1. the reaction HCOOH* → HCO* + OH* on Ir(111) precovered with 1.2 (EtCp) per nm², 1.61 nm² cell: harmonic transition-state theory on RPBE//rev-vdW-DF2 (remark: the reactant is unbound in this method, so this means little) log10 of the forward rate constant in s⁻¹ (200 °C) 6.2, log10 of the forward rate constant in s⁻¹ (300 °C) 7.1, log10 of the forward rate constant in s⁻¹ (400 °C) 7.8
2. the reaction MoBr4* → MoBr3* + Br* on Si-terminated tetragonal MoSi2(112) precovered with 16.9 Si per nm², 1.24 nm² cell: harmonic transition-state theory on optB88-vdW//rev-vdW-DF2 (remark: the same calculation in rev-vdW-DF2 missed its lab check on clean surfaces' barriers; the surface itself rearranges; the layer rearranges into a lower form than its reference; an adsorbed state may be short-lived; the layer has a lower arrangement that the search missed; the saddle has no imaginary mode on a rigid slab; counts from the reactant's rearranged layer; may be too fast, as any rise to the separated fragments isn't counted) log10 of the forward rate constant in s⁻¹ (200 °C) 10.9, log10 of the forward rate constant in s⁻¹ (300 °C) 11.2, log10 of the forward rate constant in s⁻¹ (400 °C) 11.4
3. reaction Al(N(CH3)2)2(dmap)* → Al(N(CH3)2)(dmap)* + N(CH3)2* on Al-terminated Ni2Al3(10-11), dmap: 1-dimethylamino-2-propoxide: harmonic transition-state theory on optB88-vdW//rev-vdW-DF2 (remark: the same calculation in rev-vdW-DF2 missed its lab check on barriers; the barrier may be far too high, as the path may not begin at the reactant's lowest pose) log10 of the forward rate constant in s⁻¹ (200 °C) 0.8, log10 of the forward rate constant in s⁻¹ (300 °C) 2.8, log10 of the forward rate constant in s⁻¹ (400 °C) 4.3, log10 of the backward rate constant in s⁻¹ (300 °C, per site at unit coverages) -0.6, log10 of the reaction probability per collision from the gas (300 °C) 0.0
4. reaction Si2H6* + F* → SiH3SiH2* + HF* on Mo(321) precovered with 10.8 F per nm², 1.11 nm² cell: harmonic transition-state theory on optB88-vdW//rev-vdW-DF2 (remark: the same calculation in rev-vdW-DF2 missed its lab check on clean surfaces' barriers; an adsorbate has partly split; an adsorbed state may be short-lived; it may split as it lands; the barrier may be far too high, as the path may not begin at the reactant's lowest pose) log10 of the forward rate constant in s⁻¹ (200 °C, per site at unit coverages) -5.7, log10 of the forward rate constant in s⁻¹ (300 °C, per site at unit coverages) -2.0, log10 of the forward rate constant in s⁻¹ (400 °C, per site at unit coverages) 0.7
5. bond-breaking step CH3CH2I* → CH3CHI* + hydrogen adatom on rhodium (111) with a preadsorbed CH2CHCH2 density of 3.0 nm⁻², 1.01 nm² cell: harmonic transition-state theory on r2SCAN+rVV10//rev-vdW-DF2 (remark: the same calculation in rev-vdW-DF2 missed its lab check on clean surfaces' barriers; the barrier may be too high, as the path starts above the reactants' lowest state; the slab's lower magnetic state isn't used) log10 of the forward rate constant in s⁻¹ (200 °C) 3.5, log10 of the forward rate constant in s⁻¹ (300 °C) 5.0, log10 of the forward rate constant in s⁻¹ (400 °C) 6.1
6. adsorbed CH3CHCH → adsorbed CH3CCH + adsorbed H on η2-CuAl(001) with Al/Cu termination, lattice axes labelled so that b < c < a: harmonic transition-state theory on RPBE//rev-vdW-DF2 log10 of the forward rate constant in s⁻¹ (200 °C) 1.8, log10 of the forward rate constant in s⁻¹ (300 °C) 3.6, log10 of the forward rate constant in s⁻¹ (400 °C) 4.9, log10 of the backward rate constant in s⁻¹ (300 °C, per site at unit coverages) 4.4
7. the reaction SiH4* → SiH3* + H* on Ni/Si-terminated NiSi(111) precovered with 1.9 (EtCp) per nm², 1.54 nm² cell: harmonic transition-state theory on rev-vdW-DF2 (remark: this method missed its lab check on clean surfaces' barriers; an adsorbed state may be short-lived; the saddle has no imaginary mode on a rigid slab) log10 of the forward rate constant in s⁻¹ (200 °C) 9.4, log10 of the forward rate constant in s⁻¹ (300 °C) 9.7, log10 of the forward rate constant in s⁻¹ (400 °C) 9.9
8. the reaction BH3* + Cl* → BH2* + HCl* on W(110): harmonic transition-state theory on rev-vdW-DF2 (remark: this method missed its lab check on barriers) log10 of the forward rate constant in s⁻¹ (200 °C, per site at unit coverages) -8.9, log10 of the forward rate constant in s⁻¹ (300 °C, per site at unit coverages) -4.7, log10 of the forward rate constant in s⁻¹ (400 °C, per site at unit coverages) -1.7, log10 of the backward rate constant in s⁻¹ (300 °C, per site at unit coverages) 11.4